First-principles data

With DFT (r2SCAN), we obtain for Li₂ZnGe (F4̄3m, #216) a mass density of 4.45 g/cc, a signed distance to the hull of all other phases (positive above) of 25 meV/atom and a cohesive energy of 2.49 eV atom⁻¹. Measurements on Li2ZnGe (low-temperature β, Li2ZnSi type, P-3m1) find a density of 3.77 g/cm³ (X-ray density, X-ray diffraction).
With DFT (r2SCAN), we obtain for Cd3TeO6 (P21/c) a mass density of 7.42 g/cc, a signed distance to the hull of all other phases (positive above) of 10 meV/atom and a cohesive energy of 3.56 eV atom⁻¹.
Calculations on Cs₃AuPbGe₃ (Pmn2₁, #31) with r2SCAN+rVV10 yield a mass density of 5.68 g/cc, a signed distance to the hull of all other phases (positive above) of 22 meV/atom and a cohesive energy of 3.01 eV atom⁻¹.
Calculations on elpasolite Cs₂NaScF₆ (spin-unpolarized) with DFT (r2SCAN) yield a mass density of 4.33 g/cc and a cohesive energy of 4.76 eV atom⁻¹.